First-principles data

B-Ta2O5, P at an interstitial site; r2SCAN; Bader charge of the P atom (defect charge +5): 3.86 e; Bader charge of the P atom (defect charge +3): 2.61 e; Bader charge of the P atom (defect charge -1): 0.19 e; Bader charge of the P atom (defect charge -3): -0.88 e
MgO, P replacing Mg; r2SCAN; Bader charge of the P atom (defect charge +3): 3.67 e; Bader charge of the P atom (defect charge +1): 2.13 e